Simulation summary

compound	space group	case	theory	lattice constant a [Å]	lattice constant c [Å]	mean distance from the doped site to its 4 nearest neighbours [Å]	change in volume per atom [%]
LaYP2O8	No. 119	Ge_P defect (site 1 of 2), dopant: Ge, 25%	r²SCAN	7.121	6.272	1.749	3.166